First-principles data

At the r²SCAN+rVV10 level, HgUO₄(010) surface (space group Cmmm) shows a VBM depth below vacuum of 7.50 eV. At the r2SCAN meta-GGA level, YTaON₂(110) surface (space group Ama2) shows a VBM depth below vacuum of 5.65 eV. At the r²SCAN+rVV10 level, AcOI(001) surface (space group P4/nmm) shows a VBM depth below vacuum of 6.84 eV. According to r²SCAN+rVV10, Cd₂OCl₂(0001) surface (space group P3̄m1) has a VBM depth below vacuum of 7.92 eV. At the r²SCAN+D4 level, Li₃BiO₃(0001) surface (space group P3̄) shows a VBM depth below vacuum of 4.87 eV. According to r²SCAN+rVV10, inverse perovskite LiBaF₃(110) surface has a VBM depth below vacuum of 8.39 eV. According to r2SCAN meta-GGA, Cs₂Mg₂(SO₄)₃(100) surface (space group P2₁3) has a VBM depth below vacuum of 5.99 eV. At the r²SCAN+rVV10 level, CsCuH₂S₂(101̄) surface (space group P2₁/c) shows a VBM depth below vacuum of 4.26 eV. At the r²SCAN+D4 level, CuNF(0001) surface (space group P3̄m1) shows a VBM depth below vacuum of 7.34 eV. According to r²SCAN+rVV10, Ba₂CuO₂I(001) surface (space group Pmmn) has a VBM depth below vacuum of 4.33 eV. According to r²SCAN+rVV10, BaCd₂I₆(010) surface (space group Cmmm) has a VBM depth below vacuum of 6.42 eV. At the r²SCAN+rVV10 level, the (001) surface of Sr2PdO3 (space group Immm) shows a VBM depth below vacuum of 3.01 eV. According to r²SCAN+rVV10, tetragonal BaCN₂(112) surface has a VBM depth below vacuum of 3.85 eV. At the r2SCAN meta-GGA level, LiCuNb₂S₄(0001) surface (space group R3̄m) shows a VBM depth below vacuum of 2.33 eV. At the r²SCAN+rVV10 level, KN₃(011̄2) surface (space group R3̄m) shows a VBM depth below vacuum of 5.08 eV. According to DFT (PBE), the (100) surface of rock-salt YN (space group Fm-3m) has a VBM depth below vacuum of 3.23 eV. According to r²SCAN+D4, CuKrBr(001) surface (space group P4/nmm) has a VBM depth below vacuum of 5.33 eV. At the r²SCAN+rVV10 level, marcasite FeS₂(101) surface (NM calculation) shows a VBM depth below vacuum of 4.98 eV. According to r²SCAN+rVV10, the (110) surface of PbSnTe2 (space group P4/nmm) has a VBM depth below vacuum of 4.48 eV. At the r²SCAN+rVV10 level, the (110) surface of ThNH (space group F-43m) shows a VBM depth below vacuum of 3.68 eV. At the r2SCAN meta-GGA level, BaLu₂NiO₅(101) surface (space group P4/mbm) (NM calculation) shows a VBM depth below vacuum of 3.89 eV. According to r²SCAN+rVV10, MoN₂(101) surface (space group I4̄2d) has a VBM depth below vacuum of 7.79 eV. According to r²SCAN+rVV10, YBiO₄(121̄) surface (space group C2/c) has a VBM depth below vacuum of 6.17 eV. According to r²SCAN+rVV10, the (110) surface of Ba2ZnPN (space group C2/m) has a VBM depth below vacuum of 2.60 eV.